Calculated properties

Zn₂Cd₂SeTe₃ (R3m, #160) (SL with (m, n) = (2, 2)) was studied in DFT (LDA), where its electron band mass equals 0.05 m_e.
ScInN₂ (P4̄m2, #115) (SL with (m, n) = (1, 1)) was studied in DFT-PBEsol, where its electron band mass equals 0.27 m_e.
Within DFT (r2SCAN), InAl2NP2 (P3m1) is found to have an electron band mass of 0.13 m_e.
CuAgO3 (C2) (1 + 1 superlattice) was studied in DFT (r2SCAN), where its electron band mass equals 1.23 m_e.
CaSn₂S₃ (P3̄m1, #164) was studied in DFT (r2SCAN), where its electron band mass equals 0.24 m_e.
Within hybrid DFT (HSE06), NaLiCa2Cl6 (R3) (1 + 1 superlattice) is found to have an electron band mass of 0.42 m_e.
Within OFR2, CsKRbAu₃As₂ (R3m, #160) (SL with (m, n) = (1, 1)) (remark: doubtful) is found to have an electron band mass of 0.33 m_e.
Ti2Ru3Sb2 (R3m) was studied in BLYP, where its electron band mass equals 0.68 m_e.
Within DFT (r2SCAN), Pb4Cd2Se3S3 (Pmmm) (1 + 1 superlattice) (remark: doubtful) is found to have an electron band mass of 0.19 m_e.
Within DFT-PBEsol, Fe4Ti2SiGe (P4/mmm) (3 + 3 superlattice) (remark: doubtful: the gap is so narrow that the bands may be inverted) is found to have an electron band mass of 0.95 m_e.
BaCaMg4Sb4 (Cmmm) (1 + 1 superlattice) was studied in DFT (r2SCAN) (remark: doubtful), where its electron band mass equals 0.27 m_e.
Within DFT-PBEsol, MgSnN2 (Cm) is found to have an electron band mass of 0.11 m_e.
Within HISS, xenotime-type gadolinium(III) arsenate is found to have an electron band mass of 0.45 m_e.
Within DFT (r2SCAN), InGaV₂O₈ (P2, #3) (SL with (m, n) = (1, 1)) is found to have an electron band mass of 2.20 m_e.
Na₂SrSeS (P3m1, #156) (SL with (m, n) = (1, 1)) was studied in WC, where its electron band mass equals 0.24 m_e.
Sr3MgSe2S2 (P4mm) (4 + 4 superlattice) was studied in GLLB-SC, where its electron band mass equals 0.46 m_e.
caesium tetrachloroaurate (C2/c, #15) was studied in DFT-PBEsol (remark: doubtful), where its electron band mass equals 7.21 m_e.
Within OFR2, MgCdZnHgSe₄ (Pmm2, #25) (SL with (m, n) = (1, 1)) is found to have an electron band mass of 0.09 m_e.
Within DFT-PBEsol, TiSnS₄ (I4̄, #82) (SL with (m, n) = (1, 1)) is found to have an electron band mass of 0.65 m_e.
Within optB88-vdW, Rb2Pt3S4 (Fmmm) is found to have an electron band mass of 0.86 m_e.
Within DFT-PBEsol, CaMgNbN₃ (C2, #5) is found to have an electron band mass of 0.56 m_e.
CaZnP (C2/m, #12) was studied in SCAN, where its electron band mass equals 0.46 m_e.
Rb₂K₂AgAuP₂ (C2, #5) (SL with (m, n) = (1, 1)) was studied in PBEsol+D3(BJ), where its electron band mass equals 0.35 m_e.
Ba2GaNbO6 (Fm-3m) was studied in N12 (remark: doubtful), where its electron band mass equals 1.71 m_e.